According to rigid-ion Morse (force field), BaSrZrTiO₆ in F4̄3m, cubic (remark: doubtful: the cell and its end members may not have kept one structure) has an E_mix (ref. BaSrTi₂O₆ and BaSrZr₂O₆, both R3m) of -7.575 meV/atom.